First-principles data

tetragonal Co₂BeAl₂ in I4/mmm, No. 139
functional: GGA-PBE
site magnetic moment (max.): 0.08 Bohr magnetons
magnetization: 0.03 T
absolute value of the spin polarization at E_F: 5 %
energy gain of the FM state over the most stable alternative spin configuration: 0.0 meV per magnetic atom